Calculated properties

* hexagonal WScC2 (P63/mmc): r²SCAN formation energy -0.5 eV/atom
* TlBiTiO4 (P21/c): r²SCAN density 8.11 g/cm³, energy above competing phases 25 meV/atom, cohesive energy 4.95 eV/atom
* rhombohedral MgBiAsBr2 (R3m): HSE06+D3 calculated least direct gap 1.76 eV, calculated band gap with spin-orbit coupling 1.24 eV, density 5.59 g/cm³, energy above competing phases 99 meV/atom
* tetragonal ZnCd2HgTe4 (P-4m2): DD-r2SCANH with spin-orbit coupling calculated band gap 1.1 eV
* Ge(CN2)2 (P-4n2): r²SCAN density 2.21 g/cm³, energy above competing phases 266 meV/atom, cohesive energy 5.24 eV/atom
* TiWCS2 (P3m1): r2SCAN+rVV10 barrier to sliding 2.30 meV/Å², barrier to sliding, at the harder gap if there are two 2.30 meV/Å²
* hexagonal Al2MgTe4 (P63mc): rev-vdW-DF2 formation energy -0.5 eV/atom
* RbFeO3 (Pnma): r2SCAN+U density 3.63 g/cm³, energy above competing phases 232 meV/atom
* monoclinic AlGaCu2O4 (C2/c): the study of doping limits (r2SCAN, against HSE06's band edges) p-type doping limit above the valence-band top -0.75 eV, n-type doping limit below the conduction-band bottom 1.20 eV
* (01-12)-oriented trigonal AlNH3PO4 surface (P3): r2SCAN+rVV10 surface energy 0.9 J/m2
* (20-1)-oriented 1T'-tantalum ditelluride surface: r2SCAN+rVV10 surface energy 0.2 J/m2
* trigonal Bi2Ba9S6 (P-31m): r2SCAN+rVV10 bulk modulus 33 GPa